First-principles data

Within r²SCAN, HfZn3 (space group P4/mmm) (remark: doubtful) is found to have an average Fermi velocity of 7.099 10⁵ m/s.
Within GGA-PBEsol, antifluorite dicalcium silicide is found to have a lattice thermal conductivity at room temperature, averaged over x, y and z of 7.703 W/mK and a direction-averaged lattice contribution to the thermal conductivity at room temperature with every element isotopically pure of 7.856 W/mK.
AgCdSn (space group #107) was studied in HSE, where its lowest q = 0 optical phonon frequency ν_opt (minus sign if imaginary) equals 25.15 cm-1.
ordered Na2Se0.25S0.75 (space group #221) was studied in GGA-PBEsol, where its theoretical VBM–CBM gap equals 2.30 eV.
Within HSE12s, D03 Fe3Ga (space group Fm-3m) (remark: doubtful: the run may have ended in a false, metastable or unconverged electronic or spin state) is found to have a lowest q = 0 optical phonon frequency ν_opt (minus sign if imaginary) of -346.1 cm-1.
CaSn3O4 (space group P-62c) was studied in PBEsol+D3(BJ), where its reciprocal of the direction-averaged inverse hole effective mass equals 1.822 m_0.
Ga3AlSb4 (space group Amm2) was studied in HSE, where its frequency of the highest optical mode at Γ in the computed cell equals 327.2 cm-1.
B3NP2 (space group #44) (+3.6% uniaxial strain along [001]) was studied in GGA-PBEsol, where its V/N equals 9.7 Å^3/atom.